Formula & Space group & Theory & Mean atomic volume [Å^3/atom] \\
\hline
MgPtNiAl & F-43m & HISS & 13.7 \\